r2SCAN on HSE06 geometries gives a nearest-neighbor Ca<sub>Al</sub>–H<sub>i</sub> pair in sapphire (aluminium oxide) (charge -1, spin 1/2, about C1 symmetry, nucleus: O with 4 Al at 1.86 to 1.98 Å and 1 H at 2.06 Å, 2.06 Å from the atom with the most spin, the lower in isotropic coupling's size of 2 such) (remark: this charge is never the stable one) a ¹⁷O quadrupole coupling constant of 2.29 MHz and an integrated spin magnetization in the atom's Voronoi volume of 0.049 electrons.

hybrid DFT (HSE06) gives a nearest-neighbor Sn<sub>Hf</sub>–Sn<sub>Hf</sub> pair in baddeleyite-type hafnium dioxide (charge -1, spin 1/2, about C1 symmetry, nucleus: O with 3 Hf at 2.12 to 2.20 Å and 1 Sn at 2.36 Å, 2.36 Å from the atom with the most spin) (remark: this charge is never the stable one; the sign means little, as η is near 1) a ¹⁷O quadrupole coupling constant of -0.67 MHz and an EFG asymmetry (V<sub>xx</sub> − V<sub>yy</sub>)/V<sub>zz</sub> of 1.